According to transition-state theory on r²SCAN+rVV10, the etch step (*O)SnF3 + H2O(g) → *OH + SnF3(OH)(g) (H2O breaking the last Sn-O back bond; once the site has reacted with 2 HF; Sn in place of the reacting Si atom; the site also has a dative bond to *OH) on low-cristobalite SiO₂(101) carrying 4.9 single silanol (≡Si–OH) sites per nm² (periodic slab with a lateral area of 1.63 nm²) (remark: this method missed its lab check on barriers; a higher saddle may lie on the way; other bonds change too; the products lie above the transition state; the saddle may be that of another motion) has a common logarithm of the rate in s⁻¹ per empty site for crossing the barrier from the gas at 1 Torr and 250 °C of 2.6, a common logarithm of the rate in s⁻¹ per empty site for crossing the barrier from the gas at 1 Torr and 600 °C of 2.6, a log10 of the elementary-step rate constant in s⁻¹ from the adsorbed state at T = 25 °C of -2.1, a log10 of the elementary-step rate constant in s⁻¹ from the adsorbed state at T = 250 °C of 4.9 and a log10 of the elementary-step rate constant in s⁻¹ from the adsorbed state at T = 600 °C of 8.7.
According to transition-state theory on r²SCAN+rVV10, the ligand transfer F* + HI → I* + HF, which hands I to the added Al atom (originally bonded to 5 F) on α-AlF3(01-12) with one added AlF3 unit (1.92 nm² cell) (remark: this method missed its lab check on barriers; the barrier may be largely the molecule's release from another site) has a log10 of the pseudo-first-order rate constant in s⁻¹ per free site, from the gas at 1 Torr and 150 °C of -6.4, a log10 of the pseudo-first-order rate constant in s⁻¹ per free site, from the gas at 1 Torr and 250 °C of -4.7, a log10 of the pseudo-first-order rate constant in s⁻¹ per free site, from the gas at 1 Torr and 350 °C of -3.6, a log10 k_ads→TS (s⁻¹) at 150 °C, adsorbed state as reactant of -5.4, a log10 k_ads→TS (s⁻¹) at 250 °C, adsorbed state as reactant of -2.0 and a log10 k_ads→TS (s⁻¹) at 350 °C, adsorbed state as reactant of 0.3.
According to transition-state theory on r²SCAN+rVV10, the reaction GeH4(g) → GeH3* + H* (dissociative adsorption; GeH3 goes to the In atom and H to the P atom) at two bonded surface atoms (bare In and bare P) on clean InP(110) (1.47 nm² cell) (remark: this method missed its lab check on barriers) has a lg(r/s⁻¹) per free surface site, gas → TS, 1 Torr, 400 °C of -3.1, a lg(r/s⁻¹) per free surface site, gas → TS, 1 Torr, 550 °C of -1.8, a lg(r/s⁻¹) per free surface site, gas → TS, 1 Torr, 700 °C of -0.8, a log10 k_ads→TS (k in s⁻¹) at 400 °C of 3.7, a log10 k_ads→TS (k in s⁻¹) at 550 °C of 5.3 and a log10 k_ads→TS (k in s⁻¹) at 700 °C of 6.5.
At the transition-state theory on HSE06-D3(BJ)//r²SCAN+rVV10 level, the reaction PH3(g) → PH2* + H* (dissociative adsorption; PH2 goes to the Ga atom and H to the As atom) at two bonded surface atoms (bare Ga and bare As) on −3.0% biaxially strained clean GaAs(110) (1.27 nm² slab cell) (remark: r2SCAN+rVV10 missed its lab check on barriers) shows a lg(r/s⁻¹) per free surface site, gas → TS, 1 Torr, 400 °C of -2.1, a lg(r/s⁻¹) per free surface site, gas → TS, 1 Torr, 550 °C of -1.2, a lg(r/s⁻¹) per free surface site, gas → TS, 1 Torr, 700 °C of -0.5, a log10 k_ads→TS (k in s⁻¹) at 400 °C of 1.8, a log10 k_ads→TS (k in s⁻¹) at 550 °C of 3.7 and a log10 k_ads→TS (k in s⁻¹) at 700 °C of 5.1.
At the transition-state theory on RPBE//r²SCAN+rVV10 level, the etch step CH3F(g) → CH3 (on 1 Si) + F (on 1 Si) (CH3F breaking its C-F bond) on Si(111)-(2×2) in the adatom/rest-atom reconstruction, adsorbate-free (lateral cell area of 1.54 nm²) (remark: not checked against measurements) shows a log10 of the pseudo-first-order rate constant in s⁻¹ per free site, from the gas at 1 Torr and 25 °C of -12.0, a log10 of the pseudo-first-order rate constant in s⁻¹ per free site, from the gas at 1 Torr and 250 °C of -6.1 and a log10 of the pseudo-first-order rate constant in s⁻¹ per free site, from the gas at 1 Torr and 600 °C of -2.7.
According to transition-state theory on r²SCAN+rVV10, the reaction O-H* + SiBr4 → O-SiBr3* + HBr (first ligand exchange) on hydroxylated α-Al₂O₃ (0001) with a bridging OH density of 15.3 nm⁻² (periodic cell with a 1.37 nm² cross section) (remark: this method missed its lab check on barriers) has a log_10 r for barrier crossing from the gas phase (r in s⁻¹ per unoccupied site, p = 1 Torr, T = 100 °C) of -6.5, a log_10 r for barrier crossing from the gas phase (r in s⁻¹ per unoccupied site, p = 1 Torr, T = 200 °C) of -5.0, a log_10 r for barrier crossing from the gas phase (r in s⁻¹ per unoccupied site, p = 1 Torr, T = 300 °C) of -3.9, a log_10 r for barrier crossing from the gas phase (r in s⁻¹ per unoccupied site, p = 1 Torr, T = 400 °C) of -3.1, a log10 surface reaction rate constant (s⁻¹, from the adsorbed state, 100 °C) of -0.8 and a log10 surface reaction rate constant (s⁻¹, from the adsorbed state, 200 °C) of 2.0.
According to transition-state theory on RPBE//r²SCAN+rVV10, the etch step (*GeH)(*Si)2Si(OH) + HCl(g) → (*GeH)(*Si)SiCl(OH) + *SiH (HCl breaking the Si-Si back bond) on Si₀.₅Ge₀.₅(100) with an Si-OH and an Ge-H end to every dimer, on alternate sides of the row (initial-state d(Si–O) = 1.66 Å, d(Si–Si) = 2.35, 2.37 Å, d(Si–Ge) = 2.47 Å, 1.22 nm² surface cell) (remark: r2SCAN+rVV10 missed its lab check on barriers; a lower path may exist; one random arrangement of the alloy) has a log10 of the pseudo-first-order rate constant in s⁻¹ per free site, from the gas at 1 Torr and 25 °C of -24.9, a log10 of the pseudo-first-order rate constant in s⁻¹ per free site, from the gas at 1 Torr and 250 °C of -13.0, a log10 of the pseudo-first-order rate constant in s⁻¹ per free site, from the gas at 1 Torr and 600 °C of -6.6 and a log10 k_ads→TS (s⁻¹) at 25 °C, adsorbed state as reactant of -16.7.
At the transition-state theory on r²SCAN+rVV10 level, the reaction GeH3CH3(g) → GeH2CH3* + H* (dissociative adsorption) at the two atoms of one dimer (bare Ge and bare Ge) on clean Ge(001)-(2×1) (2.56 nm² slab cell) (remark: this method missed its lab check on barriers) shows a lg(r/s⁻¹) per free surface site, gas → TS, 1 Torr, 300 °C of 0.8, a lg(r/s⁻¹) per free surface site, gas → TS, 1 Torr, 400 °C of 0.9, a lg(r/s⁻¹) per free surface site, gas → TS, 1 Torr, 500 °C of 1.1, a log10 k_ads→TS (k in s⁻¹) at 300 °C of 7.1, a log10 k_ads→TS (k in s⁻¹) at 400 °C of 7.9 and a log10 k_ads→TS (k in s⁻¹) at 500 °C of 8.5.
At the transition-state theory on r²SCAN+rVV10 level, the etch step (*C)2(*CH)CH + HF(g) → (*C)(*CH)CHF + *CH (HF breaking the C-C back bond) on diamond(100)-(2×1), with one H on each dimer atom (1.01 nm² cell) (remark: this method missed its lab check on barriers) shows a common logarithm of the rate in s⁻¹ per empty site for crossing the barrier from the gas at 1 Torr and 25 °C of -69.7, a common logarithm of the rate in s⁻¹ per empty site for crossing the barrier from the gas at 1 Torr and 250 °C of -38.6, a common logarithm of the rate in s⁻¹ per empty site for crossing the barrier from the gas at 1 Torr and 600 °C of -22.0 and a log10 of the elementary-step rate constant in s⁻¹ from the adsorbed state at T = 25 °C of -64.0.
According to transition-state theory on HSE06-D3(BJ)//r²SCAN+rVV10, the etch step (*N)2Si(OH)2 + H2O(g) → (*N)Si(OH)3 + *NH (H2O breaking the Si-N back bond, with a neighbouring group of the surface as the proton's relay; once the site has reacted with 1 H2O) on amorphous Si₃N₄ slab bearing 4.3 NH₂ and 4.3 NH per square nanometer of surface (Si center, neighbors before reaction O (1.65 Å), O (1.66 Å), N (1.74 Å) and N (1.74 Å), scission of the 1.74 Å bond, 1.16 nm² cell) (remark: r2SCAN+rVV10 missed its lab check on barriers; its edge-sharing tetrahedra may be unusually reactive; one patch of a glass that a learned potential made; one site of one small amorphous model; the surface is metastable, as it has a lower form) has a common logarithm of the rate in s⁻¹ per empty site for crossing the barrier from the gas at 1 Torr and 25 °C of -9.5, a common logarithm of the rate in s⁻¹ per empty site for crossing the barrier from the gas at 1 Torr and 250 °C of -4.2, a common logarithm of the rate in s⁻¹ per empty site for crossing the barrier from the gas at 1 Torr and 600 °C of -1.3, a log10 of the elementary-step rate constant in s⁻¹ from the adsorbed state at T = 25 °C of -9.5, a log10 of the elementary-step rate constant in s⁻¹ from the adsorbed state at T = 250 °C of 0.5 and a log10 of the elementary-step rate constant in s⁻¹ from the adsorbed state at T = 600 °C of 5.8.
According to transition-state theory on rev-vdW-DF2//r²SCAN+rVV10, the reaction O-Co(C5H5)* + H2O → O-Co(OH)* + CpH (co-reactant's ligand exchange; following O-H* + CoCp2 → O-Co(C5H5)* + CpH; the grafted Co is bonded to two O of the surface) on hydroxylated m-HfO₂(1̄11) (2.3 terminal OH nm⁻², 2.3 bridging OH nm⁻²) (1.31 nm² slab cell) (remark: r2SCAN+rVV10 missed its lab check on barriers; a spin crossing wasn't calculated; the barrier may be largely the molecule's release from another site; the products lie above the transition state) has a lg(r/s⁻¹) per free surface site, gas → TS, 1 Torr, 300 °C of 2.7, a lg(r/s⁻¹) per free surface site, gas → TS, 1 Torr, 400 °C of 2.5, a log10 k_ads→TS (k in s⁻¹) at 100 °C of -0.9, a log10 k_ads→TS (k in s⁻¹) at 200 °C of 2.0, a log10 k_ads→TS (k in s⁻¹) at 300 °C of 3.9 and a log10 k_ads→TS (k in s⁻¹) at 400 °C of 5.2.
According to transition-state theory on HSE06-D3(BJ)//r²SCAN+rVV10, the reaction CH3Cl(g) → CH3* + Cl* (dissociative adsorption) at the two atoms of one dimer (bare Si and bare Si) on otherwise H-passivated 3C-SiC(001)-2×1 (1.52 nm² slab cell) (remark: r2SCAN+rVV10 missed its lab check on barriers) has a lg(r/s⁻¹) per free surface site, gas → TS, 1 Torr, 1100 °C of 3.9, a lg(r/s⁻¹) per free surface site, gas → TS, 1 Torr, 1350 °C of 3.9, a lg(r/s⁻¹) per free surface site, gas → TS, 1 Torr, 1600 °C of 3.9, a log10 k_ads→TS (k in s⁻¹) at 1100 °C of 11.4, a log10 k_ads→TS (k in s⁻¹) at 1350 °C of 11.7 and a log10 k_ads→TS (k in s⁻¹) at 1600 °C of 12.0.
According to transition-state theory on r²SCAN+rVV10, the ligand transfer F* + SiHCl(CH3)2 → H* + SiFCl(CH3)2, which hands H to a top Zr atom (originally bonded to 6 F) on β-ZrF4(100) (1.54 nm² cell) (remark: this method missed its lab check on barriers; a lower path may exist; the products lie above the transition state) has a log10 of the pseudo-first-order rate constant in s⁻¹ per free site, from the gas at 1 Torr and 150 °C of -3.9, a log10 of the pseudo-first-order rate constant in s⁻¹ per free site, from the gas at 1 Torr and 250 °C of -3.2, a log10 of the pseudo-first-order rate constant in s⁻¹ per free site, from the gas at 1 Torr and 350 °C of -2.8, a log10 k_ads→TS (s⁻¹) at 150 °C, adsorbed state as reactant of 0.9, a log10 k_ads→TS (s⁻¹) at 250 °C, adsorbed state as reactant of 3.0 and a log10 k_ads→TS (s⁻¹) at 350 °C, adsorbed state as reactant of 4.4.
At the transition-state theory on r²SCAN+rVV10 level, the reaction Ge2H6(g) → GeH3* + GeH3* (dissociative adsorption) at the two atoms of one dimer (bare Si and bare Si) on H-passivated Si₀.₂₅Ge₀.₇₅(001)-2×1, except at the reaction site, pseudomorphic to Si with −3.0% in-plane strain (2.36 nm² slab cell) (remark: this method missed its lab check on barriers; a lower path may exist; one random arrangement of the alloy) shows a lg(r/s⁻¹) per free surface site, gas → TS, 1 Torr, 300 °C of -0.1, a lg(r/s⁻¹) per free surface site, gas → TS, 1 Torr, 400 °C of 0.1, a lg(r/s⁻¹) per free surface site, gas → TS, 1 Torr, 500 °C of 0.3, a log10 k_ads→TS (k in s⁻¹) at 300 °C of 6.6, a log10 k_ads→TS (k in s⁻¹) at 400 °C of 7.5 and a log10 k_ads→TS (k in s⁻¹) at 500 °C of 8.1.